HSE06 ΔSCF on r2SCAN+rVV10 geometries predicts that a surface Al atom (bonded to 3 O, and to N of the adsorbate; 0.3 Å above the adsorbate-free surface's top heavy atom; one of 3 alike) beside intact adsorbed W(NtBu)2(NMe2)2 on clean (0001) face of Al2O3 in the alpha phase (adsorbed at a surface density of 0.73 × 10¹⁴ per cm²) (remark: its lab check passed, but had no case like this; its calibration, in a metal, may not carry over) has an Al 2p3/2 BE (vs. E_vac of the adsorbate-free surface, one-point calibration to experiment) of 78.13 eV.

HSE predicts that N_S in free-standing monolayer 1T-ZrS2 has an equilibrium charge state at midgap of -1 e, a maximum stable charge state of 1 e and a stable charge state, min. of -1 e.

RPBE predicts that a 2-atom W cluster on Ru(0001), with a full layer of H in fcc hollows (lowest-energy motif found, surface reactions not excluded) (remark: the same calculation in r2SCAN+rVV10 missed its lab check; it reacts with the surface, and a lower structure may well be missing) has an energy gain per atom on clustering of isolated adatoms (positive if clustering is favorable) of 0.89 eV, a formation energy per atom with respect to bulk metal of 1.97 eV and a binding energy per atom relative to free atoms (positive = bound) of 5.68 eV.

r2SCAN on HSE06 geometries gives W in an interstitial position (W(i)) in α-gallium nitride (charge +3, spin 1/2, about Cs symmetry, nucleus: Ga with 4 N at 1.88 to 2.10 Å and 1 Ga at 2.49 Å, 3.75 Å from the atom with the most spin, mean of 2 alike) a ⁶⁹Ga quadrupole coupling constant of -45.8 MHz and a Voronoi spin population of the atom of 0.004 electrons.

r2SCAN+rVV10 predicts that a shorted capacitor of polar (Pca21) Hf0.5Zr0.5O2 (001) between Mo(110) electrodes (8 cation planes thick, ordered alloy, bcc Mo strained to fit the film, abrupt single-domain model, polarization counted from cubic fluorite, with 1/2 O removed and 1/2 F added for each outermost cation at its top interface, polarized toward the top interface, at the interface that the polarization points toward) (remark: not checked against measurements) has a distance between the film's outermost cation plane and the first electrode plane of 2.57 Å, a first-layer buckling of the electrode of 0.34 Å, a Bader charge per unit area of the electrode half nearer the interface of -1.10 e/nm², a mean Bader charge q_Bader of the film's outermost F of -0.80 e, a mean Bader charge q_Bader of the film's outermost O of -1.27 e and a maximum F–cation rumpling at the film's termination (positive for F outward) of 0.42 Å.

ωB97M-V/SMD//B3LYP-D4 with 12 explicit outer waters gives the loss of H⁺ from [CeCl(H2O)7]²⁺ to form [CeCl(OH)(H2O)6]⁺ in aqueous solution (remark: this method missed its lab check; the method's mean absolute error on like measurements is 1.6 log units) a pKa (25 °C) of 10.5 and a ΔG° of reaction at 25 °C of 60.0 kJ mol⁻¹.

PBE0-D3(BJ)/SMD//B3LYP-D4 predicts that the aqueous cleavage of the Si-P bond of SiH2(OH)-PH2 (a cluster model of phosphorus-doped silicon) by water (3 further explicit waters, in pure water, an alternative to the lowest path found, direct path with no adduct) (remark: this method missed its lab check; rough, as a constrained structure stands in for a saddle) has a maximum Gibbs energy rise from the reactants or any minimum to a later transition state at 25 °C of 95.1 kJ mol⁻¹.

r²SCAN gives an extra N atom in amorphous TaN (in one cell, at the most stable site, with nearby atoms Ta 2.07, Ta 2.08, Ta 2.10, Ta 2.16, Ta 2.23 Å away) (remark: a learned potential made the glass) a lowest of the three local vibrational mode (LVM) frequencies of N in the frozen host of 577 cm^-1, a frozen-host N vibrational frequency ν_2 (second of three in ascending order) of 619 cm^-1 and a vibration frequency of the stiffest of the three nitrogen modes in a static host of 662 cm^-1.

RPBE-D3//r2SCAN+rVV10 gives W(CO)6 adsorbed on fluorinated wurtzite ZnO(10-10), with 11.9 F per nm² (coverage 0.75 per nm², intact) (remark: not checked against measurements; the surface is metastable, as it has a lower form) an E_ads (negative for stable adsorption) of -0.54 eV.

one-shot HSE06 on r2SCAN+rVV10 orbitals and geometries predicts that a free-standing (0001) film of 10 cation layers cut from wurtzite (P63mc) AlN (2×2 cell, with 3 × (F⁻ added on the positive face and H⁺ added on the negative face) per 33 Å² cell) (remark: not checked against measurements; sensitive to the arrangement of H; the k-mesh can miss a band edge) has an ionization potential of the positively poled surface of 9.92 eV, an E_vac − E_VBM at the negative polar surface of 3.41 eV, an electron affinity E_vac − E_C on the side with positive bound polarization charge of 7.33 eV, an EA of the negatively polarized surface of 0.81 eV and a calculated energy band gap (counting any surface states) of 2.60 eV.

GGA-PBEsol gives S substituting for Cu at the coincidence interface of Al-terminated θ-CuAl2(001) with O-terminated α-quartz SiO2(0001) (one solute per 1.08 nm² of interface, lattice-matched at 3:5 surface cells with a 15° twist, mismatch strain of 3.5% and -0.4% taken up by SiO2) (remark: not checked against measurements; an idealized interface, with no sites tried inside the SiO2; the partner has distorted; the solute relaxes over 1 Å off that site) a segregation energy at the most stable site, relative to a substitutional site in bulk CuAl2 (negative = favorable segregation) of -2.25 eV.

LAK with a full core hole on r2SCAN geometries predicts that an O atom (of a hydroxyl; neighbours Ga at 1.92 Å (which has 4 O), Ga at 1.99 Å (5 O); H at 0.981 Å; 0.98 Å from the defect) at interstitial H (charge +1; as a hydroxyl; nearest metals Ga at 2.4 Å, Ga at 2.4 Å, Ga at 2.7 Å, Ga at 2.8 Å and Ga at 3.2 Å) in amorphous indium gallium zinc oxide with an atomic ratio of In:Ga:Zn = 1:2:1 (spectral broadening 1 eV, measured ZnO peak used as the energy calibration standard) (remark: such values missed their lab check; a learned potential made the glass; includes a lasting rearrangement of the glass) has a photon energy at which the O K-edge absorption cross section first reaches 0.25 Mb of 534.21 eV, an O K-edge XAS centroid (528–548 eV) of 539.74 eV, an O K-edge XAS peak position (1st of 2 peaks) of 536.9 eV and an absorption peak position E_peak at the O K edge (peak 2 of 2) of 538.9 eV.